hybrid DFT (HSE06) gives the (Ga_Al + Mg_Al) complex in corundum (alumina) (charge 0, spin 1/2, about C1 symmetry, nucleus: Mg with 6 O at 1.94 to 2.07 Å, part of the defect, 2.02 Å from the atom with the most spin) (remark: the isotropic part lacks core polarization) a smallest-magnitude principal value of the ²⁵Mg hyperfine tensor of 1.34 MHz, a magnesium-25 hyperfine interaction along the principal axis of second-strongest coupling of 2.35 MHz and a largest-magnitude principal value of the ²⁵Mg hyperfine tensor of 2.36 MHz.
r2SCAN+rVV10//rev-vdW-DF2 predicts that the reaction Ir(MeCp)(cod)* → Ir(MeCp)* + cod* on Ir(111) precovered with 0.6 (MeCp) per nm² (1.61 nm² cell, cod: 1,5-cyclooctadiene) (remark: the same calculation in rev-vdW-DF2 missed its lab check on clean surfaces' barriers; DFT didn't follow the whole path) has an activation energy from the adsorbed reactant of 1.85 eV and an energy of the activated complex relative to the reactant in the gas phase of 0.39 eV.
PW6B95-D3(BJ)//ωB97X-D3(BJ) gives the reaction of SnCl₄ with CH₃SH to form Sn(CH₃S)Cl₃ and HCl in the gas phase (remark: the same calculation in ωB97M-V missed its lab check on activation energies) an activation enthalpy at 298 K relative to the separated reactants on the singlet surface of 46.6 kJ/mol.
r2SCAN+rVV10 gives P42/nmc-phase ZrO₂ (tetragonal) (on a (011) polar-phase template at 0% epitaxial strain, each phase in its own minimum-energy orientation) a Bader charge of Zr (average) of 2.69 e.
r2SCAN+rVV10 predicts that a bilayer of WSiGeN4 (N-Si-N-W-N-Ge-N from the bottom) on WSiGeN4 (N-Ge-N-W-N-Si-N from the bottom) midway between AbBcBbA BaAcAaB and AbBcBbA CbBaBbC stacking (sites labeled bottom to top, uppercase for anions and lowercase for cations) (remark: not checked against measurements) has a relative energy with respect to AbBcBbA BaAcAaB stacking of 41.27 meV per unit cell and a van der Waals gap (distance between facing atomic planes) of 3.093 angstrom.
DFT (r2SCAN) gives the antipolar Pbca phase of HfO₂ with Ba and Mo substituted on 3.12% and 3.12% of the cation sites, respectively (stress-free, Hf₃₀BaMoO₆₄ SQS supercell, one configuration) (remark: not checked against measurements) a relative energy with respect to the ferroelectric Pca2_1 phase of -17.0 meV per formula unit.
hybrid DFT (HSE06) gives the (Mg_Hf + Sn_Hf) complex in monoclinic hafnium oxide (P2₁/c) (charge -1, spin 1/2, about C1 symmetry, nucleus: O with 3 Hf at 2.03 to 2.16 Å, 2.81 Å from the atom with the most spin) (remark: this charge is never the stable one) an isotropic hyperfine parameter a for ¹⁷O of -6.97 MHz, a ¹⁷O anisotropic hfi parameter (A∥ − a)/2 of -6.63 MHz, an e²qQ/h for ¹⁷O of -1.09 MHz, a η_EFG of 0.65, a spin-up minus spin-down electron count in the atom's Voronoi cell of 0.036 electrons and an integrated s spin density inside the atomic PAW sphere of 0.001 electrons.
rev-vdW-DF2 predicts that NH₂NH adsorbed on the (321) face of molybdenum already covered with 2.4 cyclopentadienyl ligands per square nanometer (A = 1.67 nm²) (remark: this method missed its lab check on clean surfaces; the layer has a lower arrangement that the search missed; the clean surface's cell may differ in width) has an adsorption energy relative to that on the clean surface (positive = destabilized) of 0.59 eV.